DFT results

With HSE06, we obtain for Pd on Al's site in wurtzite AlN (P63mc) (net spin 2 μB at charge +1 and 3 μB at charge 0) a transition level above valence band (+1/0) of 1.14 eV and a transition level below conduction band (+1/0) of 4.45 eV. Calculations on Pt replacing Dy in C-type dysprosium(III) oxide (Wyckoff position 24d, coordinated by 6 O at an average distance of 2.28 Å) with r2SCAN with HSE06 band edges (remark: spin-orbit coupling matters here, and is left out; less sure for a partly filled d or f shell; the host's gap may be too narrow) yield a transition level above valence band (+2/+1) of 1.20 eV, a transition level below conduction band (+2/+1) of 4.25 eV, a transition level above valence band (-1/-3) of 3.78 eV and a transition level below conduction band (-1/-3) of 1.67 eV. Calculations on a Be_Ti center in tetragonal perovskite BaTiO3 with DD-RSH-CAM (remark: the perfect host is probably unstable at 0 K) yield a transition level above valence band (+2/+1) of 1.17 eV and a transition level below conduction band (+2/+1) of 3.15 eV. With HSE06, we obtain for a Sn_S center in triclinic Ge4Se3S (P-1, triclinic) (chemically ordered alloy) a transition level above valence band (+2/0) of 0.35 eV and a transition level below conduction band (+2/0) of 1.12 eV. Calculations on the (Fe_Ga–Ge_Ga) defect complex in wurtzite GaN (M_tot = 5 μ_B at q = +1, M_tot = 4 μ_B at q = 0) with HISS (remark: this method missed its lab check) yield a transition level above valence band (+1/0) of 2.23 eV and a transition level below conduction band (+1/0) of 1.83 eV. Calculations on an Al_Ge center in α-quartz GeO2 (M_tot = 1 μ_B at q = 0, M_tot = 0 μ_B at q = -1) with DD-r2SCAN yield a transition level above valence band (0/-1) of 2.76 eV and a transition level below conduction band (0/-1) of 5.07 eV. Calculations on vanadium on the Mg site in MgAl2O4 spinel (Fd-3m, cubic) with r2SCAN with HSE06 band edges (remark: less sure for a partly filled d or f shell; the host's gap may be too narrow; this method missed its lab check) yield a transition level above valence band (+2/+1) of 2.43 eV, a transition level below conduction band (+2/+1) of 4.76 eV, a transition level above valence band (+1/0) of 5.22 eV and a transition level below conduction band (+1/0) of 1.96 eV. Calculations on a Si_Sn center in rutile SnO2 (M_tot = 1 μ_B at q = +1, M_tot = 0 μ_B at q = 0) with HSE06 yield a transition level above valence band (+1/0) of 0.49 eV and a transition level below conduction band (+1/0) of 2.37 eV. Calculations on N on S's site in zinc-blende ZnS (F-43m) (net spin 1 μB at charge 0 and 0 μB at charge -1) with HISS (remark: this method missed its lab check) yield a transition level above valence band (0/-1) of 0.67 eV and a transition level below conduction band (0/-1) of 3.25 eV. Calculations on the (C_O–Ge_Zr) defect complex in monoclinic ZrO2 (global-minimum configuration found for each charge state) with r2SCAN (remark: not checked against measurements) yield a transition level above valence band (+4/+2) of 1.78 eV, a pressure coefficient of the transition level's height above the valence band (+4/+2) of 7 meV/GPa and a pressure coefficient of the transition level's depth below the conduction band (+4/+2) of -6 meV/GPa. With DD-RSH-CAM, we obtain for K on In's site in ZnInGaO4 (R3m) (remark: the host's gap may be too wide) a transition level above valence band (0/-1) of 2.15 eV and a transition level below conduction band (0/-1) of 2.34 eV. With r2SCAN+rVV10 with HSE06 band edges + a hydrogenic model with r2SCAN's band mass, we obtain for a F_Se center in rhombohedral Bi2Se3 (Wyckoff 6c, CN = 3 (Bi), d_avg = 2.85 Å) (remark: spin-orbit coupling matters here, and is left out; this method missed its lab check) a transition level above valence band (+1/0) of 0.81 eV and a transition level below conduction band (+1/0) of 0.00 eV.